Simulation summary

PET-OMat-S (machine-learned potential) gives Fe₃Co₂ in Fmmm, #69 a frequency of the lowest Γ-point optical mode (negative values denote imaginary frequencies) of 40.21 1/cm. PBEsol gives NbSiC₂ in P6₃mc, #186 a frequency of the lowest Γ-point optical mode (negative values denote imaginary frequencies) of 83.65 1/cm. SevenNet-0 (machine-learned potential) predicts that PtNiSi in I-4m2 has a frequency of the lowest Γ-point optical mode (negative values denote imaginary frequencies) of 187.3 1/cm. PBEsol predicts that RbFe₂Bi₂ in I4/mmm, #139 has a frequency of the lowest Γ-point optical mode (negative values denote imaginary frequencies) of 58.33 1/cm. MACE-MPA-0 (machine-learned potential) predicts that CoCuO₄ in Cmmm, #65 has a frequency of the lowest Γ-point optical mode (negative values denote imaginary frequencies) of 67.79 1/cm. r²SCAN predicts that InGaSb2 in P3m1 has a frequency of the lowest Γ-point optical mode (negative values denote imaginary frequencies) of 35.14 1/cm. PET-OMat-S (machine-learned potential) predicts that PdNiSi2 in P21 has a frequency of the lowest Γ-point optical mode (negative values denote imaginary frequencies) of 74.69 1/cm. PBE+D3(BJ) gives ZrSnS₄ in P2/m, #10 a frequency of the lowest Γ-point optical mode (negative values denote imaginary frequencies) of 38.94 1/cm. MACE-MPA-0 (machine-learned potential) predicts that Au₅CuSn₆ in C2/m, #12 has a frequency of the lowest Γ-point optical mode (negative values denote imaginary frequencies) of 28.04 1/cm. EAM (force field) gives Cu4Al3 in C2/m a frequency of the lowest Γ-point optical mode (negative values denote imaginary frequencies) of 108.8 1/cm. PBE+D3(BJ) predicts that AuInSe₂ in R3m, #160 has a frequency of the lowest Γ-point optical mode (negative values denote imaginary frequencies) of 22.13 1/cm. PET-OMat-S (machine-learned potential) gives SrAgCoAs₂ in P4/nmm, #129 a frequency of the lowest Γ-point optical mode (negative values denote imaginary frequencies) of 61.90 1/cm. PET-OMat-S (machine-learned potential) gives AgTiGe in P6̄2m, #189 a frequency of the lowest Γ-point optical mode (negative values denote imaginary frequencies) of 60.22 1/cm. PBE gives Mo₃CrN₄ in P6̄m2, #187 (remark: doubtful) a frequency of the lowest Γ-point optical mode (negative values denote imaginary frequencies) of 107.2 1/cm. PBEsol gives RuNi₂Si₆ in P3̄m1, #164 a frequency of the lowest Γ-point optical mode (negative values denote imaginary frequencies) of 77.97 1/cm. PET-OMat-S+D3(BJ) (machine-learned potential) predicts that CaCdCl₄ in C2/m, #12 has a frequency of the lowest Γ-point optical mode (negative values denote imaginary frequencies) of 50.91 1/cm.